{"compound": "Ti₂TaAl₃", "space_group": "#164", "method": "DFT-r2SCAN", "phonon-limited resistivity at 300 K [μΩ cm]": 37.8}
{"compound": "MgZrIrCo", "space_group": "#216", "system": "(110)-plane biaxial strain: +3%, cell clamped out of plane", "method": "HSE12", "calculated band gap [eV]": 0.00}
{"compound": "PbCd₅Te₃S₃", "space_group": "#1", "method": "DFT-HSE06", "remark": "doubtful: it includes the strain energy of another functional's geometry", "energy of mixing from PbCd5S6 and PbCd5Te6 in the R3 structure [meV/atom]": -0.912}
{"compound": "LaH₂Br", "space_group": "#166", "method": "rVV10", "lowest optical phonon at the zone centre (negative if imaginary) [cm⁻¹]": 42.78}
{"compound": "Pb2IrRhN2", "space_group": "Pmmm", "method": "DFT-r2SCAN", "volume [Å³ per atom]": 18.8}
{"compound": "BeCdO2", "space_group": "I-42d", "method": "DFT-r2SCAN", "lowest optical phonon at the zone centre (negative if imaginary) [cm⁻¹]": 124.5, "mean lattice thermal conductivity at 300 K [W/(m K)]": 8.888, "lattice thermal conductivity across the c axis at 300 K [W/(m K)]": 9.200, "lattice thermal conductivity along the c axis at 300 K [W/(m K)]": 8.266, "mean lattice thermal conductivity at 300 K with a single isotope of each element [W/(m K)]": 9.094}
{"compound": "Ru2SiP", "space_group": "P4/mmm", "method": "DFT-HSE06", "density of states within about 0.2 eV of the Fermi level [states/eV per atom]": 0.339}
{"compound": "CdP₂O₆", "space_group": "#162", "method": "r2SCAN+D4", "electron effective mass [electron masses]": 0.38}